Computed values

tetragonal Fe$_5$Sn (No. 123) | DFT-HSE06 | bulk modulus: 105 GPa